First-principles data

formula	symmetry	method	result
Ru2OF5	P3121	DFT-r2SCAN	electron DOS mass m<sub>de</sub> 5.5 m_e; effective conduction band density of states (300 K) 3.2e+20 per cm³; ΔE to next CB (same spin) 0.01 eV; energy of the opposite-spin conduction band minimum above the CBM 0.02 eV; hole effective mass 9.4 m_e; hole DOS effective mass 7.2 m_e
rhombohedral CaCr<sub>2</sub>HfO<sub>6</sub>	R3	r2SCAN+U	T<sub>N</sub> 65 K; T<sub>ord</sub> (mean field) 92 K; paramagnetic Curie temperature θ<sub>p</sub> -34 K; width of the magnon spectrum 17 meV; maximum magnon velocity 4.3 km s⁻¹
monoclinic Sr<sub>3</sub>IrIn<sub>3</sub>	C2/m	DFT-r2SCAN	plasma frequency ω<sub>p</sub> 2.92 eV; root-mean-square Fermi velocity 4.07 ×10⁵ m/s; product of resistivity and mean free path 26.2 ×10⁻¹⁶ Ω m²; minimum plasma energy ħω_p 1.67 eV; largest principal value of ω<sub>p</sub> 4.12 eV; ρλ product along the best axis 14.2 ×10⁻¹⁶ Ω m²
orthorhombic YZr<sub>2</sub>Zn<sub>2</sub>	Cmcm	DFT-r2SCAN	volume per atom 20.9 Å^3/atom
rhombohedral Li<sub>2</sub>TlInCl<sub>6</sub>	R-3	r2SCAN+rVV10	average electron effective mass 0.75 m_e
monoclinic Zr<sub>2</sub>Rh<sub>4</sub>Zn<sub>3</sub>	C2/m	DFT-r2SCAN	number of 4d electrons per zirconium atom in filled states 3.1; centre of gravity of the occupied Zr 4d states with respect to the Fermi energy -2.98 eV; number of 4d electrons per rhodium atom in filled states 8.5; centre of gravity of the occupied Rh 4d states with respect to the Fermi energy -2.68 eV; number of 3d electrons per zinc atom in filled states 10; centre of gravity of the occupied Zn 3d states with respect to the Fermi energy -7.24 eV
hexagonal PdCu<sub>6</sub>Sn	P-6m2	DFT-r2SCAN	energy width ΔE of the hyperbolic window 0.00 eV; mean interband ε″ (800–2500 nm) 47
tetragonal LaPdGa<sub>3</sub>Ge	I4mm	DFT-r2SCAN	Bader partial charge averaged over La sites 1.47 e; Bader partial charge averaged over Pd sites -1.00 e; Bader partial charge averaged over Ga sites 0.10 e; Bader partial charge averaged over Ge sites -0.77 e
ZrFeC	P-62m	DFT-r2SCAN	number of 4d electrons per zirconium atom in filled states 3.0; centre of gravity of the occupied Zr 4d states with respect to the Fermi energy -3.14 eV; number of 3d electrons per iron atom in filled states 6.8; centre of gravity of the occupied Fe 3d states with respect to the Fermi energy -2.20 eV; number of 2p electrons per carbon atom in filled states 3.4; centre of gravity of the occupied C 2p states with respect to the Fermi energy -3.89 eV
orthorhombic IrPd<sub>3</sub>Ge<sub>2</sub>	Ibam	DFT-r2SCAN	principal EFG component V<sub>zz</sub> at the Ge site -8.91 ×10²¹ V/m²; asymmetry parameter of the electric field gradient at Ge 0.54; unsigned quadrupole coupling constant (QCC) of Ge 42.2 MHz; highest pure quadrupole resonance frequency of germanium 6.87 MHz
triclinic KHgFe<sub>2</sub>I<sub>8</sub>	P-1	r2SCAN+U+rVV10	number of 5p electrons per iodine atom in filled states 5.5; centre of gravity of the occupied I 5p states with respect to the Fermi energy -1.87 eV
triclinic C<sub>6</sub>H<sub>3</sub>ONCl<sub>4</sub>	P-1	r2SCAN+rVV10	number of 2p electrons per nitrogen atom in filled states 3.4; centroid of the occupied N 2p PDOS (E<sub>VBM</sub> = 0) -6.16 eV; number of 3p electrons per chlorine atom in filled states 5.0; centroid of the occupied Cl 3p PDOS (E<sub>VBM</sub> = 0) -3.40 eV